a-Si–N–O–H (43 at.% Si, 40 at.% N, 7 at.% O and 10 at.% H, density 2.879 g/cm³); r²SCAN+rVV10 (remark: a learned potential made the glass); Young's modulus: 213 GPa; mean bond length: 1.800 Å; formation energy: -1.01 eV/atom; pressure: 1.0 GPa
a-B–C (5 at.% B and 95 at.% C, density 2.987 g/cm³); r²SCAN+rVV10 (remark: a learned potential made the glass); Young's modulus: 648 GPa; mean coordination: 3.65; mean bond length: 1.526 Å; formation energy: 0.566 eV/atom; pressure: 7.8 GPa